{"compound": "CaCo(AsO4)(OH)", "space_group": "P212121", "method": "r2SCAN+U", "electron mass (along a) [m_e]": 0.49, "electron mass (along c) [m_e]": 0.51, "electron mass (along b) [m_e]": 0.56}
{"compound": "trigonal Ba3Te2S", "space_group": "P-3m1", "method": "r2SCAN+rVV10", "electron mass (in the ab plane) [m_e]": 0.40, "electron mass (along c) [m_e]": 0.42}
{"compound": "orthorhombic Sr2FeAlO5", "space_group": "Cmc21", "method": "r2SCAN+U", "electron mass (along a) [m_e]": 2.9, "electron mass (along c) [m_e]": 7.5}
{"compound": "monoclinic TlUCl6", "space_group": "C2/m", "method": "r2SCAN+U", "electron mass (at 14° from the normal to the ab plane) [m_e]": 6.0, "electron mass (along b) [m_e]": 13}
{"compound": "orthorhombic BaMg2As2", "space_group": "Fddd", "method": "r2SCAN+rVV10", "electron mass (along a) [m_e]": 0.16, "electron mass (along c) [m_e]": 0.51, "electron mass (along b) [m_e]": 0.79}
{"compound": "barite-type KClO4", "method": "r²SCAN", "electron mass (along b) [m_e]": 0.59, "electron mass (along c) [m_e]": 0.61, "electron mass (along a) [m_e]": 0.65}
{"compound": "YbPuO4", "space_group": "R-3m", "method": "r²SCAN", "electron mass (in the ab plane) [m_e]": 11}
{"compound": "K2NpSbSe4", "space_group": "P2/m", "method": "r2SCAN+rVV10", "electron mass (along b) [m_e]": 0.17, "electron mass (at 4° from the normal to the bc plane) [m_e]": 0.54, "electron mass (at 4° from c) [m_e]": 0.86}